Task: estimate the PBEsol result for Zr at the Σ11 (332)[11̄0] symmetric tilt grain boundary of fcc Cu (one solute atom per 1.20 nm²) (remark: the same calculation in r2SCAN missed its lab check).
Answer: ΔE_seg for the most stable segregation site, bulk Cu substitutional reference (negative = attractive) -0.85 eV

Q: What does ωB97X-D3(BJ) give for the gas-phase protonolysis TS for MoOCl₄ + HBr → MoOBrCl₃ + HCl (singlet path)?
A: The distance between the Mo and Cl atoms of the bond being broken is 2.59 angstrom, the Mayer bond order of the scissile molybdenum–chlorine bond is 0.59, the distance between the H and Br atoms of the bond being broken is 1.78 angstrom, the Mayer bond order of the scissile hydrogen–bromine bond is 0.37, the distance between the Mo and Br atoms of the bond being made is 2.77 angstrom and the Mayer's bond order for the nascent molybdenum-bromine bond is 0.61.

Task: estimate the HSE06 ΔSCF on r2SCAN+rVV10 geometries result for a Cl atom (bonded to Ti, and to 2 Hf of the surface) of intact adsorbed TiCl4 on clean (001)-oriented monoclinic HfO₂ surface (coverage 0.95 per nm²) (remark: not checked against measurements; the surface is metastable, as it has a lower form; at best metastable, as a reacted form is lower).
Answer: Cl 2p3/2 BE shift (reference: Cl attached to Ti in TiCl₄ vapor) -1.09 eV

Q: What does HSE06 give for a substitutional zinc impurity at the indium site adjacent to the fluorine interstitial (Zn_In–Fᵢ) in bixbyite In₂O₃ (Ia3̄) (charge -1, spin 1/2, on the In site with 6 O at a mean 2.18 Å, about C1 symmetry, nucleus: In with 6 O at 2.15 to 2.24 Å, 4.51 Å from the atom with the most spin)?
A: The ¹¹⁵In nuclear quadrupole coupling constant is -115 MHz, the EFG asymmetry parameter η is 0.60, the Voronoi spin population of the atom is 0.000 electrons, the s-orbital spin population in the atom's PAW sphere is -0.001 electrons and the Nd↑ − Nd↓ in the atom's PAW sphere is 0.001 electrons.

Task: estimate the r2SCAN+rVV10 result for a surface Co atom (bonded to 9 Co, and to C of the adsorbate; 0.1 Å above the adsorbate-free surface's top heavy atom) beside intact adsorbed Pt(MeCp)Me3 on bare Co(0001) (coverage 1.19 per nm²) (remark: at best metastable, as a reacted form is lower).
Answer: shortest Co–Co bond length 2.41 angstrom, longest Co–Co bond 2.51 angstrom and cobalt–carbon bond distance to the adsorbate 2.24 angstrom

Q: What does HSE06 on r2SCAN geometries give for a Ga atom (neighbours O at 1.87, 1.87 and 1.95 Å; H at 1.57 Å; nearest metal Ga at 3.01 Å; 1.57 Å from the defect) at an O vacancy holding two H (charge +2; as one H on metal and a hydroxyl; the missing O was bonded to 2 Ga and 1 Zn; nearest metals Ga at 1.8 Å, Ga at 2.1 Å, Zn at 2.5 Å, Ga at 2.9 Å and Ga at 3.1 Å) in a-Ga-Zn-O (cation ratio Ga:Zn = 5:1) (remark: such values missed their lab check; a learned potential made the glass)?
A: The nuclear quadrupole coupling constant C_Q of ⁷¹Ga is -21.6 MHz and the EFG asymmetry parameter η is 0.71.

Q: What does ωB97M-V//ωB97X-D3(BJ) give for the pre-reaction complex for the gas-phase abstraction reaction Nb(CH₃O)₅ + OH → Nb(CH₃O)₄(HCHO) + H₂O (doublet) (remark: not checked against measurements)?
A: The 298 K enthalpy referenced to the isolated reactants is -90.2 kJ/mol.

Q: What does PBE0-D3(BJ)//ωB97X-D3(BJ) give for the gas-phase abstraction by H from Ir(N,N'-dimethylacetamidinate)(CO)₂, giving Ir(CH₃NC(CH₂)NCH₃)(CO)₂ + H₂ (Me-amd: N,N'-dimethylacetamidinate) (remark: the same calculation in ωB97M-V missed its lab check on transition metals' reaction enthalpies)?
A: The ΔH_rxn at 298 K is -30.0 kJ/mol.